DFT results

According to LAK, a 2D sheet of Ga1 In1 Se2 (ε_biax = +2.25% in plane) has an elastic strain energy of 7.973 meV atom⁻¹ and an average in-plane stress σ2D (+ tensile, − compressive) of 1.623 N/m.
At the PET-OMat-S (machine-learned potential) level, tetragonal Cu1 In1 Pt2 [P4/mmm, no. 123] (uniaxial [100] strain of +2%) shows an elastic strain energy of 2.874 meV atom⁻¹ and a σ_uniaxial (tensile > 0) of 2.774 GPa.
At the PBE level, monoclinic Cl3 In4 N3 [Cm, no. 8] (-1% (001) biaxial strain) shows an elastic strain energy of 0.926 meV atom⁻¹ and an average in-plane stress (σxx + σyy)/2 (tensile > 0) of -0.671 GPa.
According to r2SCAN+D3(BJ), GaN5O14 [I-4] (+4.5% biaxial strain in the (001) plane, other dimensions held) has an elastic strain energy of 2.113 meV atom⁻¹ and an average in-plane stress (σxx + σyy)/2 (tensile > 0) of 1.250 GPa.
According to PBE+D3(BJ), monoclinic ZrSe₃ (zirconium triselenide) [P2₁/m, no. 11] (uniaxial [010] strain of +2%) has an elastic strain energy of 2.956 meV atom⁻¹ and a σ_uniaxial (tensile > 0) of 2.220 GPa.
According to PBE, monoclinic HfTiO₄ (hafnium titanate) [P2₁/m, no. 11] (-2.4% (010) biaxial strain) has an elastic strain energy of 11.24 meV atom⁻¹ and an average in-plane stress (σxx + σyy)/2 (tensile > 0) of -6.133 GPa.
According to SevenNet-l3i5 (machine-learned potential), monoclinic C2 Nb2 Sr1 [P2/m, no. 10] (-2% (010) biaxial strain) has an elastic strain energy of 11.22 meV atom⁻¹ and an average in-plane stress (σxx + σyy)/2 (tensile > 0) of -5.148 GPa.
At the PET-OMat-S (machine-learned potential) level, monoclinic Ge2 Mo1 Si2 Ti1 [C2, no. 5] (+2.4% (100) biaxial strain, out-of-plane dimension fixed) shows an elastic strain energy of 18.91 meV atom⁻¹ and an average in-plane stress (σxx + σyy)/2 (tensile > 0) of 8.111 GPa.
According to PET-OMat-S (machine-learned potential), beta-NaFeO2-type zinc germanium nitride (+3% (001) biaxial strain) has an elastic strain energy of 22.44 meV atom⁻¹ and an average in-plane stress (σxx + σyy)/2 (tensile > 0) of 9.624 GPa.
According to PET-MAD-S 1.6 (machine-learned potential), hexagonal Nb4 P5 Ta1 [P-6m2, no. 187] (-2% (0001) biaxial strain) has an elastic strain energy of 11.14 meV atom⁻¹ and an average in-plane stress (σxx + σyy)/2 (tensile > 0) of -5.726 GPa.
According to CHGNet 0.3.0 (machine-learned potential), ZrTiO4 [Cmmm] (+2.25% shear strain between [100] and [001]) has an elastic strain energy of 1.948 meV atom⁻¹ and a τ_shear of 2.319 GPa.
According to PBEsol+D3(BJ), rhombohedral Mg1 O2 Zn1 [R3m, no. 160] (+2.4% (0001) biaxial strain) has an elastic strain energy of 9.965 meV atom⁻¹ and an average in-plane stress (σxx + σyy)/2 (tensile > 0) of 5.919 GPa.